Calculated properties

4H-SiC, Co at the Si position (Co_Si), 4H polytype, charge 0, spin 1/2, on the hexagonal site of Si, about Cs symmetry, nucleus: C with 3 Si at 1.88 to 1.90 Å and 1 Co at 1.93 Å, 1.93 Å from the atom with the most spin by r²SCAN on HSE06 geometries (remark: may be spin-contaminated; in a test radical the isotropic part was over 25% off the all-electron value) -> carbon-13 contact hyperfine coupling -15.7 MHz, axial component b of the carbon-13 hyperfine tensor (A∥ = a + 2b) -5.39 MHz
C (Fd-3m), As on C's site, charge 0, spin 1/2, about C3v symmetry, nucleus: C with 4 C at 1.54 to 1.56 Å, 2.96 Å from the atom with the most spin, mean of 3 alike by DD-PBE0 on HSE06 geometries (remark: the cell is far too small for this state) -> carbon-13 contact hyperfine coupling 43.5 MHz, axial component b of the carbon-13 hyperfine tensor (A∥ = a + 2b) 0.83 MHz, N↑ − N↓ in the atom's Voronoi cell 0.012 electrons
alpha-Al2O3 (R-3c), C on Al's site next to a vacancy of Al, charge +1, spin 3/2, about C1 symmetry, nucleus: C with 3 O at 1.28 to 1.29 Å, part of the defect, 6.51 Å from the atom with the most spin by PBEsol on HSE06 geometries (remark: a state with opposed spins is lower; the ground state is unsure) -> carbon-13 contact hyperfine coupling -0.09 MHz, axial component b of the carbon-13 hyperfine tensor (A∥ = a + 2b) 0.20 MHz, N↑ − N↓ in the atom's Voronoi cell -0.001 electrons
diamond cubic Si (Fd-3m), C on Si's site next to interstitial C, charge -1, spin 1/2, about C2v symmetry, nucleus: C with 1 C at 1.44 Å and 2 Si at 1.89 Å, part of the defect and with the most spin by DD-PBE0 on HSE06 geometries -> carbon-13 contact hyperfine coupling 54.2 MHz, axial component b of the carbon-13 hyperfine tensor (A∥ = a + 2b) 50.0 MHz, N↑ − N↓ in the atom's Voronoi cell 0.544 electrons
beta-Si3N4 (P63/m, hexagonal), C–O defect pair (C_Si–O_N), charge -2, spin 1/2, on the N site with 3 Si at a mean 1.74 Å, about C1 symmetry, nucleus: C with 2 N at 1.45 to 1.46 Å and 1 Si at 1.95 Å, part of the defect and with the most spin by r²SCAN on HSE06 geometries (remark: in a test radical the isotropic part was over 25% off the all-electron value) -> carbon-13 contact hyperfine coupling 239 MHz, axial component b of the carbon-13 hyperfine tensor (A∥ = a + 2b) 80.3 MHz
alpha-quartz SiO2 (P3221, trigonal), C interstitial (C_i), charge +1, spin 1/2, about C1 symmetry, nucleus: C with 1 O at 1.17 Å and 2 Si at 1.97 to 2.00 Å, part of the defect, 1.17 Å from the atom with the most spin by r²SCAN on HSE06 geometries (remark: a lower, rearranged state exists; in a test radical the isotropic part was over 25% off the all-electron value) -> carbon-13 contact hyperfine coupling -54.6 MHz, axial component b of the carbon-13 hyperfine tensor (A∥ = a + 2b) 28.2 MHz